formula  symmetry  theory  remark  highest optical phonon frequency at Γ [cm-1]
orthorhombic Ca₂CuF₆  #64  r2SCAN  without LO-TO splitting  523
orthorhombic K₃B₃O₄(OH)₄·2H₂O  #36  r2SCAN  without LO-TO splitting  3504
C6H4CuN5  P-1  r²SCAN+rVV10  without LO-TO splitting  3211
monoclinic La₂CuS₄  #14  r2SCAN  without LO-TO splitting  463